Computed values

HSE gives the (100) surface of KPbF2Br (Cmcm) (11.9 Å film) a specific surface energy of 0.27 J m-2.
DFT-LDA predicts that tetragonal PtSrAs(1 0 0) (I4$_{1}$md, no. 109) (12.8 Å thick film) (remark: doubtful: it includes the strain energy of another functional's geometry) has a specific surface energy of 1.22 J m-2.
MACE-MPA-0 (machine-learned potential) predicts that tetragonal Ni$_{2}$MgSi$_{2}$(1 0 0) (I4/mmm, no. 139) (11.4 Å thick film) has a specific surface energy of 1.27 J m-2.
r2SCAN+rVV10 predicts that orthorhombic Ga$_{6}$Mn$_{5}$(0 1 0) (Immm, no. 71) (9.2 Å thick film) (remark: doubtful: it includes the strain energy of another functional's geometry) has a specific surface energy of 1.66 J m-2.
Stillinger-Weber (force field) predicts that monoclinic Hg$_{3}$S$_{2}$Te(0 1 0) (Cc, no. 9) (6.5 Å thick film) has a specific surface energy of 0.54 J m-2.
r²SCAN predicts that tetragonal Rh$_{2}$Ir$_{3}$(1 1 0) (I4/mmm, no. 139) (3.8 Å thick film) has a specific surface energy of 2.97 J m-2.
r2SCAN+rVV10 predicts that the (11-20) surface of InMnGaF6 (P312) (8.1 Å film) (remark: doubtful: it includes the strain energy of another functional's geometry) has a specific surface energy of 0.49 J m-2.
HSE predicts that tetragonal GaTi$_{5}$Sb$_{2}$(1 0 1) (I4/mcm, no. 140) (11.5 Å thick film) (remark: doubtful: it includes the strain energy of another functional's geometry) has a specific surface energy of 1.68 J m-2.
GGA-PBEsol predicts that orthorhombic In$_{4}$GeS$_{3}$(1 0 0) (Pmmn, no. 59) (5.5 Å thick film) has a specific surface energy of 0.30 J m-2.
PET-OMAD-S (machine-learned potential) predicts that tetragonal Ru$_{2}$Mg$_{2}$P(1 0 0) (P4/mbm, no. 127) (9.0 Å thick film) has a specific surface energy of 2.04 J m-2.
r²SCAN predicts that tetragonal SnVTi$_{2}$(1 1 0) (P4/mmm, no. 123) (7.0 Å thick film) (remark: doubtful: it includes the strain energy of another functional's geometry) has a specific surface energy of 1.66 J m-2.
r²SCAN gives monoclinic FeAsSe(0 1 0) (P2$_{1}$/c, no. 14) (14.5 Å thick film) a specific surface energy of 1.14 J m-2.
r2SCAN+D3(BJ) predicts that orthorhombic Cu$_{2}$La$_{2}$O$_{5}$(0 1 0) (Pbam, no. 55) (10.4 Å thick film) has a specific surface energy of 0.98 J m-2.
GGA-PBEsol predicts that the (001) surface of NiVO4 (C2/m) (12.0 Å film) (remark: doubtful) has a specific surface energy of 0.48 J m-2.
BEEF-vdW predicts that hexagonal Pt$_{5}$Mo(10$\bar{1}$0) (P$\bar{6}$2m, no. 189) (16.6 Å thick film) (remark: doubtful: it includes the strain energy of another functional's geometry) has a specific surface energy of 1.88 J m-2.
HSE gives the (1 1 0) face of monoclinic calcium pyrotantalate (Ca$_{2}$Ta$_{2}$O$_{7}$) (C2/m, no. 12) (10.9 Å thick film) a specific surface energy of 0.75 J m-2.
HSE predicts that beta-potassium borohydride(0 0 1) (6.5 Å thick film) has a specific surface energy of 0.11 J m-2.
GGA-PBEsol gives the (101) surface of Y3Ru2Ni (P4/mmm) (9.6 Å film) a specific surface energy of 1.91 J m-2.
DFT-LDA predicts that cubic Ti$_{3}$Te(1 1 1) (Pm$\bar{3}$m, no. 221) (14.1 Å thick film) (remark: doubtful: it includes the strain energy of another functional's geometry) has a specific surface energy of 1.50 J m-2.
HSE gives orthorhombic W$_{4}$VSi$_{10}$(0 1 0) (Fmmm, no. 69) (7.8 Å thick film) (remark: doubtful: it includes the strain energy of another functional's geometry) a specific surface energy of 2.77 J m-2.
PET-OMat-S (machine-learned potential) predicts that the (110) surface of Cs2NaTiBr6 (Fm-3m) (7.7 Å film) has a specific surface energy of 0.13 J m-2.
PET-OMat-S (machine-learned potential) predicts that monoclinic MgBa$_{5}$(1 0 0) (C2/m, no. 12) (13.6 Å thick film) has a specific surface energy of 0.19 J m-2.
PET-OMAD-S (machine-learned potential) predicts that trigonal Pt$_{2}$RuSc$_{3}$(10$\bar{1}$0) (P$\bar{3}$m1, no. 164) (3.9 Å thick film) has a specific surface energy of 1.73 J m-2.
HISS gives trigonal AuLaAs(11$\bar{2}$0) (P3m1, no. 156) (11.0 Å thick film) (remark: doubtful: it includes the strain energy of another functional's geometry) a specific surface energy of 0.85 J m-2.
MACE-MPA-0 (machine-learned potential) gives the (100) surface of RuCoNi (I4mm) (10.2 Å film) a specific surface energy of 2.53 J m-2.
r2SCAN+D3(BJ) predicts that monoclinic SnIn$_{2}$Ag$_{8}$(1 0 0) (C2/m, no. 12) (14.3 Å thick film) has a specific surface energy of 1.22 J m-2.
HSE gives monoclinic AuLaS$_{2}$(0 1 0) (C2/m, no. 12) (9.2 Å thick film) (remark: doubtful: it includes the strain energy of another functional's geometry) a specific surface energy of 0.47 J m-2.
GGA-PBEsol predicts that the (100) surface of Zr4CoNi (I422) (9.5 Å film) has a specific surface energy of 2.10 J m-2.
HSE predicts that orthorhombic Rh$_{2}$B(0 1 0) (Pnma, no. 62) (3.8 Å thick film) (remark: doubtful: it includes the strain energy of another functional's geometry) has a specific surface energy of 1.83 J m-2.
GGA-PBEsol predicts that the (001) surface of Ca5Pt2 (C2/c) (7.5 Å film) has a specific surface energy of 0.80 J m-2.
HSE predicts that tetragonal Pd$_{5}$MnMg$_{4}$(1 1 0) (P4/mmm, no. 123) (8.5 Å thick film) (remark: not the ground state; doubtful: it includes the strain energy of another functional's geometry) has a specific surface energy of 1.19 J m-2.
HISS gives the (101) surface of PtGaSi (P4/nmm) (10.1 Å film) (remark: doubtful: it includes the strain energy of another functional's geometry) a specific surface energy of 1.12 J m-2.